Calculated properties

1. bcc caesium, r2SCAN-optimized geometry: DFT-HSE06 mean Fermi velocity vF 6.84 ×10⁵ m/s
2. STHs (O-O peroxide defect, q = +2) in a-In-Ga-O (In/Ga = 1/5), localized within a few Å of an O site at the valence band maximum, originally coordinated by two Ga (1.82, 2.07 Å) and one In (2.08 Å): DFT-r2SCAN (remark: a learned potential made the glass; not checked against measurements, and a related check on crystals missed; a single hole may be bound too weakly; one site in one model; a lower form of another sort isn't counted; the holes would rather be in the valence band) correlation energy U including structural relaxation 0.24 eV
3. gas-phase oxidative addition RhCp + H2O → RhHCp(OH): transition-state theory with Eckart tunneling on ωB97M-V//ωB97X-D3(BJ) (remark: this method missed its lab check on rates; needs a change of spin, so may be far slower; may be far slower at low pressure) log10 of the singlet-channel reaction efficiency k/k_coll at 100 °C in the high-pressure limit -9.5, log10 of the singlet-channel reaction efficiency k/k_coll at 200 °C in the high-pressure limit -8.4, log10 of the singlet-channel reaction efficiency k/k_coll at 300 °C in the high-pressure limit -7.6, log10 of the singlet-channel reaction efficiency k/k_coll at 400 °C in the high-pressure limit -7.1
4. amorphous indium gallium zinc oxide with an atomic ratio of In:Ga:Zn = 2:1:2, O atom (of a hydroxyl; neighbours Zn at 2.03 Å (which has 5 O), Zn at 2.10 Å (4 O), In at 2.23 Å (5 O); H at 0.976 Å; 0.98 Å from the defect) at interstitial H (charge +1; as a hydroxyl; nearest metals Zn at 2.5 Å, Zn at 2.6 Å, In at 2.8 Å, Zn at 2.9 Å and Zn at 3.0 Å): r2SCAN ΔSCF (remark: a learned potential made the glass; without the cell's charged background, about 0.2 eV higher per unit of positive charge) O 1s binding energy relative to the average for oxygen in the defect-free film 2.43 eV
5. the reaction SiHBr2* → SiHBr* + Br* on Si-terminated tetragonal WSi2(112): optB88-vdW//rev-vdW-DF2 (remark: not checked against measurements; the surface itself rearranges) ΔE_rxn (species adsorbed separately) -0.41 eV
6. Ru adsorbed on free-standing single-layer h-BN: r2SCAN+rVV10 + SOC (remark: the conduction band edge is a weakly bound state; such values missed their lab check) donor ionization energy (+1/0) 4.54 eV, (0/-1) CTL below the CBM 1.11 eV
7. gas-phase reaction Hf(CH3)2Cp2 → Hf(CH3)2Cp + Cp: a collision-limit estimate on ωB97M-V//PBE0-D3(BJ) with Lindemann falloff (remark: not checked against measurements) log10(k_max / s⁻¹) at 300 °C in 100 Pa N2, with k_max an upper bound on the rate constant -18.2
8. bare TiN(100) vs. amorphous SiO2 (4.1 OH nm⁻²), initial uptake of RuO4 after the inhibitor trichloro(propyl)silane (100 Pa; a layer with a one-molecule gap in each cell wherever it stays), at 10 Pa precursor: transition-state theory on r2SCAN+rVV10 (no better than guessing on published processes) (remark: this method missed its lab check on sticking probabilities; first steps on ideal surfaces, not a film's selectivity; one patch of a glass that a learned potential made; the limits are for a further step that takes 1 s or no time; the slab has a lower form; this approach missed its lab check on selectivity; uptake on TiN(100) may be too high) lower limit of log10 of the uptake rate on TiN(100) over that on SiO2 at 250 °C 10.0, lower limit of log10 of the uptake rate on TiN(100) over that on SiO2 at 350 °C 9.1, upper limit of log10 of the uptake rate on TiN(100) over that on SiO2 at 250 °C 22.0, upper limit of log10 of the uptake rate on TiN(100) over that on SiO2 at 350 °C 21.1
9. uncovered (110) face of tungsten, C atom (in C4H10AlO; bonded to 3 H and C; one of 2 alike) of reacted AlMe2(OiPr) (split into C4H10AlO (on W) and CH3 (on W)), surface coverage 0.88 nm⁻²: PBEsol ΔSCF on r2SCAN+rVV10 geometries (remark: not checked against measurements; other products may be lower) core-level C 1s binding-energy shift (relative to C bonded to 3 H and C in gaseous AlMe2(OiPr), after adding the adsorbate-free surface's work function) -0.66 eV
10. alpha-vanadium hemicarbide: rev-vdW-DF2 (remark: not checked against measurements) enthalpy of formation at 298 K (harmonic approximation) -0.535 eV atom⁻¹
11. a-InGaZnO4, In atom (bonded to 5 O; 3.25 Å from the defect) at interstitial H (charge -1; as a hydroxyl; nearest metals Ga at 2.4 Å, In at 2.6 Å, Ga at 2.7 Å, Zn at 2.8 Å and In at 3.3 Å): DFT-r2SCAN (remark: such values missed their lab check, which had only other elements; a learned potential made the glass; it may ionize in a larger cell; metals trap two of the electrons, and in HSE06 such forms are almost never as stable as charge +1) C_Q(¹¹⁵In) 142 MHz, asymmetry parameter of the nuclear quadrupole interaction 0.20
12. wurtzite ZnO [P63mc], Mg on Zn's site next to interstitial H, charge +1, Cs symmetry, local vibrational mode: the 6th highest of 7 found about its light atoms, in a phonon gap: DFT-r2SCAN fractional contribution of the defect's magnesium atom to the kinetic energy of the mode 0.36, fraction of the mode's kinetic energy on an O atom 1.94 Å from the defect's Mg (larger fraction of 2 such atoms) 0.09, mode kinetic energy fraction on O at 1.94 Å from the defect Mg atom (lower value of 2 such neighbors) 0.09, fraction of the mode's kinetic energy on a nearby Zn atom (larger contribution of 2 such atoms) 0.08, fractional contribution of a nearby zinc atom to the kinetic energy of the mode (lesser of 2 such contributions) 0.08, angle between the c axis and the displacement of the defect Mg atom 89 deg
13. Ni2Si [Pnma], Si vacancy: DFT-r2SCAN (remark: this method missed its lab check on diffusion in compounds; a lower path may exist) migration barrier along the a axis 2.21 eV, Ea for diffusion ∥ a, including the formation energy, stoichiometric material at 300 °C 3.18 eV, migration barrier along c 2.45 eV, c-axis diffusion activation energy Q, E_f + Em, stoichiometric composition at 300 °C 3.42 eV
14. c-elemental silicon, (H(i)–N(i)) defect complex, charge 0, atom: Si with 4 Si at 2.32 to 2.37 Å, 3.1 Å from the defect: HSE06 ΔSCF on r2SCAN geometries (remark: such values missed their lab check; one k-point can split like atoms by about 0.3 eV; the frozen core may make Si's shifts 10 to 20% too large) Si 2p XPS chemical shift relative to the defect-free host -0.22 eV
15. monoclinic HfO2 [P21/c], Ni on Hf's site, net spin 1 μB at charge -1 and 2 μB at charge -2: DFT-HSE06 (remark: the spin is unsure; the host also self-traps holes; such energies were too low in their lab check) vertical emission energy for radiative capture of a hole by the defect in charge state -2 0.40 eV, vertical hole photoionization energy of the defect in charge state -1 2.72 eV
16. gaseous RhBr(CO)3, name: bromotricarbonylrhodium: ωB97X-D3(BJ) Hirshfeld charge on Rh 0.18 e, Hirshfeld charge on Br -0.29 e, algebraically smallest Hirshfeld charge of an individual carbon monoxide ligand -0.02 e, most positive Hirshfeld charge on a single CO ligand 0.07 e
17. gas-phase dissociative electron attachment e⁻ + 1-C6H12 → CH2CHCH2CH2CH2 + CH3⁻, parent molecule: 1-hexene: CCSD(T)//ωB97X-D3(BJ) (remark: not checked against measurements) 0 K thermochemical limit for the reaction 3.71 eV
18. outward nitrogen transport at the (111)-oriented rhodium surface, absorbed N (up to 2.15 Å deep) to adsorbed, each in its lowest-energy site, 1.8 atoms/nm²: rev-vdW-DF2 + harmonic transition-state theory log₁₀[k(200 °C)/s⁻¹] 12.0, log₁₀[k(300 °C)/s⁻¹] 12.2, log₁₀[k(400 °C)/s⁻¹] 12.3
19. alpha-gallium mononitride, point defect Pt(Ga), charge state 0, 3 unpaired spins, defect concentration 1e20 cm⁻³, at 300 K in the relaxation time approximation: HSE06 (partly with r2SCAN force constants) + T-matrix and Boltzmann transport (remark: the same calculation in r2SCAN missed its lab check; leaves out scattering by the defect's spin or reorientation) phonon frequency at 50% cumulative lattice thermal conductivity 3.6 THz, phonon mean free path at 50% cumulative thermal conductivity 140 nm
20. 3C-carborundum, point defect Gd(Si): DFT-r2SCAN r_min(Gd–C), charge state q = 0 2.22 Å, magnitude of the Gd displacement from its lattice site for defect charge 0 0.18 Å, r_min(Gd–C), charge state q = -1 2.22 Å, magnitude of the Gd displacement from its lattice site for defect charge -1 0.02 Å
21. Ir(111)-(2×2) with 0.25 ML of O in fcc sites, surface Ir atom (bonded to 9 Ir, and to O of the adsorbate; 1.2 Å below the adsorbate-free surface's top heavy atom; one of 2 alike) beside reacted O3 (split into O2 (on Ir) and O (on Ir)), surface coverage 0.98 nm⁻²: r2SCAN+rVV10 (remark: other products may be lower) shortest Ir–Ir bond 2.68 Å, maximum bond distance r_max(Ir–Ir) 2.76 Å, length of the Ir-O bond to the adsorbed species 2.01 Å
22. outward hydrogen transport at the (110)-oriented molybdenum surface, 1.8 H/nm², most stable site at depth 2.15–4.3 Å → most stable subsurface site at depth ≤ 2.15 Å, no tunneling correction: RPBE + harmonic transition-state theory on rescaled rev-vdW-DF2 geometries and vibrations log₁₀[k(200 °C)/s⁻¹] 9.6, log₁₀[k(300 °C)/s⁻¹] 10.3, log₁₀[k(400 °C)/s⁻¹] 10.8
23. α-quartz SiO2 [P3221], As on Si's site next to N on O's site, charge +1, C1 symmetry, local vibrational mode: the only one, an asymmetric Si-N-As stretch, in a phonon gap: DFT-r2SCAN (remark: its lab check passed, but had no case like this) Δω_harm (¹⁴N → ¹⁵N at the defect N) -24.1 cm-1
24. the reaction cyclo[C(CHCH3)CHCHCHCH]* → cyclo[C(CHCH2)CHCHCHCH]* + H* on Ru/Si-terminated CsCl-type RuSi(110): harmonic transition-state theory on rev-vdW-DF2 (remark: this method missed its lab check on barriers) log10(kf/s⁻¹) at 200 °C 5.1, log10(kf/s⁻¹) at 300 °C 6.4, log10(kf/s⁻¹) at 400 °C 7.4, 300 °C reverse rate constant per site at unit coverages, log10(k/s⁻¹) 7.0, log10 of the probability of reaction per surface impingement from the gas at 300 °C 0.0
25. nickel disilicide, A-type step on the (111) surface, unreconstructed fluorite lattice, single-height step modelled by a stepped (113) surface, terraces 5.5 Å across capped by a whole Si-Ni-Si triple layer, third most favourable edge in PBEsol with chemical potentials halfway between their limits, 4-coordinate Ni as the most undercoordinated atom, 1 Si atom missing per repeat compared with the bulk and terraces: LDA on rescaled PBEsol geometries (remark: such dipoles came out smaller than the few measured ones) step dipole moment per repeat unit (positive when it reduces the work function) 0.020 D
26. ZnF4²⁻ (aq), tetrahedral, S = 0: B3LYP-D4/C-PCM with no outer waters Zn–F bond distance 1.938 Å
27. gas-phase dissociative electron attachment e⁻ + GaMeI → GaMe + I⁻: ωB97M-V//ωB97X-D3(BJ) (remark: not checked against measurements) 0 K thermochemical limit for the reaction -1.34 eV
28. added chlorine atom in amorphous MoN, in one cell, at the most stable site, with nearby atoms Mo 2.45, Mo 2.46, Mo 2.52, Mo 2.63, N 2.67, N 2.67 Å away: DFT-r2SCAN (remark: a most stable site has a host atom moved to another place, and a lower one may have been missed; a learned potential made the glass) lowest of the three normal-mode frequencies of chlorine in a rigid host 227 cm-1, frozen-host Cl vibrational frequency ν2 (second of three in ascending order) 288 cm-1, vibrational frequency ν_max of Cl (highest of 3 modes, fixed host) 331 cm-1
29. a-Al2O3 with OH coverage of 7.2 nm⁻², C atom (in C12H31N4W; bonded to 3 H and N; 0.9 Å above the adsorbate-free surface's top heavy atom) of reacted W(NtBu)2(NMe2)2 (turned into C12H31N4W (with H from the slab, on O)), surface coverage 0.45 nm⁻²: r2SCAN ΔSCF on r2SCAN+rVV10 geometries (remark: its lab check passed, but had no case like this; one small patch, and a learned potential made the glass; the surface is metastable, as it has a lower form; other products may be lower) carbon 1s ionisation energy referred to the adsorbate-free surface's vacuum level after calibration against a single measured line 291.53 eV
30. gas-phase dissociation PhCHO → C7H5O (SMILES O=[C]c1ccccc1) + H, parent molecule: benzaldehyde: ωB97M-V//ωB97X-D3(BJ) (remark: not checked against measurements) bond dissociation energy at 0 K 3.84 eV
31. overlayer of hydrogen adatoms on the ZrSi2(021) slab terminated by Si (bulk axes c < a < b), 0.92 nm² of surface per periodic cell: rev-vdW-DF2 (remark: the surface itself rearranges) Φ at 10.9 adsorbates per nm² 4.54 eV, q_Bader per adsorbate (average, 10.9 nm⁻²) -0.63 e, Φ at 15.3 adsorbates per nm² 4.47 eV, q_Bader per adsorbate (average, 15.3 nm⁻²) -0.63 e, Φ at 22.9 adsorbates per nm² 4.58 eV, q_Bader per adsorbate (average, 22.9 nm⁻²) -0.62 e
32. β-Si3N4(0001) surface terminated with 6.0 NH2 and 6.0 NH per nm², band of the N-Si stretch of SiH3 bonded to N (mixed with the Si-N stretch of NH bonded to two Si; one mode per cell) at the reacting site after the step N-H* + SiH3(NiPr2) → N-SiH3* + HNiPr2, cell covering 1.5 square nanometres: r2SCAN+rVV10 (remark: the product may have lower forms) d_avg of the bonds involved in the stretching mode 1.706 Å, axial component of the bond's Cartesian interatomic force constant 23.1 eV/Å², relative contribution of the named vibration to the band 41 %